First-principles data

osmium disilicide in I4/mmm, tetragonal, spin-unpolarized | r2SCAN | mass density: 10.24 g/cc | E_coh: 5.73 eV per atom | total DOS at the Fermi energy: 0.60 per eV per atom; vs expt.: OsSi2 (orthorhombic, Cmce): density 9.66 g/cm³
Ba3TiS5 in Pnma | r2SCAN+rVV10 | mass density: 4.09 g/cc | E_hull (compound itself excluded from the hull): 10 meV/atom | E_coh: 5.21 eV per atom
AsIO4 in P4/n, tetragonal | r2SCAN+D4 | mass density: 4.65 g/cc
LiLuTl2 in Fm-3m, cubic | r2SCAN | mass density: 10.51 g/cc | E_hull (compound itself excluded from the hull): 8 meV/atom | E_coh: 2.84 eV per atom | total DOS at the Fermi energy: 0.24 per eV per atom
Mg2Rh5ZnB2 in P4/mbm, tetragonal | r2SCAN | mass density: 8.54 g/cc | E_hull (compound itself excluded from the hull): -74 meV/atom | E_coh: 5.08 eV per atom | total DOS at the Fermi energy: 0.30 per eV per atom
NaSbIF3 in P-1, triclinic | r2SCAN | mass density: 4.43 g/cc | E_hull (compound itself excluded from the hull): 20 meV/atom | E_coh: 3.45 eV per atom
Li2TaNbO6 in R3, rhombohedral | r2SCAN | mass density: 5.71 g/cc | E_hull (compound itself excluded from the hull): 43 meV/atom | E_coh: 6.29 eV per atom
cation-ordered orthorhombic zinc titanium nitride | r2SCAN | mass density: 4.90 g/cc | E_coh: 5.00 eV per atom
SrPd9Bi2P3 in P63/mmc | r2SCAN | mass density: 8.93 g/cc | E_hull (compound itself excluded from the hull): 57 meV/atom | E_coh: 4.10 eV per atom | total DOS at the Fermi energy: 0.42 per eV per atom
HgAs2O6 in P-31m, trigonal | r2SCAN | mass density: 7.16 g/cc | E_hull (compound itself excluded from the hull): -55 meV/atom | E_coh: 3.72 eV per atom
Li5CuN2 in Pmmm, orthorhombic | r2SCAN | mass density: 2.46 g/cc | E_coh: 3.06 eV per atom
MnAs2 in Pnnm | PBE | mass density: 7.09 g/cc | E_hull (compound itself excluded from the hull): -27 meV/atom | E_coh: 3.47 eV per atom | total DOS at the Fermi energy: 0.39 per eV per atom
NaNbSiO5 in Cc | r2SCAN | mass density: 3.80 g/cc | E_hull (compound itself excluded from the hull): -11 meV/atom | E_coh: 6.15 eV per atom
Cs2KCoF6 in Fm-3m | r2SCAN+rVV10 | mass density: 4.66 g/cc | E_hull (compound itself excluded from the hull): -49 meV/atom | E_coh: 4.12 eV per atom
TlMg2TaO6 in R3 | r2SCAN | mass density: 7.62 g/cc | E_hull (compound itself excluded from the hull): 41 meV/atom | E_coh: 5.53 eV per atom
Lu2BC2 in I4/mmm, tetragonal | PBE | mass density: 9.56 g/cc | E_hull (compound itself excluded from the hull): -2 meV/atom | E_coh: 6.55 eV per atom | total DOS at the Fermi energy: 0.40 per eV per atom
LuRu3B2 in P6/mmm, hexagonal | PBEsol | mass density: 10.93 g/cc | total DOS at the Fermi energy: 0.57 per eV per atom
ZrRu2Si2 in I4/mmm, tetragonal | r2SCAN | mass density: 7.48 g/cc | E_hull (compound itself excluded from the hull): 26 meV/atom | E_coh: 6.36 eV per atom | total DOS at the Fermi energy: 0.32 per eV per atom
KBaNbO4 in P4/nmm | r2SCAN | mass density: 5.02 g/cc | E_coh: 5.83 eV per atom
KNaB10C2 in I4/m | r2SCAN | mass density: 2.36 g/cc | E_hull (compound itself excluded from the hull): 17 meV/atom | E_coh: 5.83 eV per atom
Li2Mo3Ir15 in Cmcm, orthorhombic, spin-unpolarized | r2SCAN | mass density: 18.82 g/cc | E_coh: 6.60 eV per atom | total DOS at the Fermi energy: 0.666 per eV per atom
Zr2Rh in P6222, hexagonal | r2SCAN | mass density: 7.97 g/cc | E_hull (compound itself excluded from the hull): 13 meV/atom | E_coh: 6.19 eV per atom | total DOS at the Fermi energy: 0.98 per eV per atom
BaB2C6 in Cccm | r2SCAN | mass density: 3.16 g/cc | E_hull (compound itself excluded from the hull): 14 meV/atom | E_coh: 6.92 eV per atom | total DOS at the Fermi energy: 0.04 per eV per atom
B2AsP in R3m, rhombohedral | r2SCAN | mass density: 4.18 g/cc | E_hull (compound itself excluded from the hull): 33 meV/atom | E_coh: 4.93 eV per atom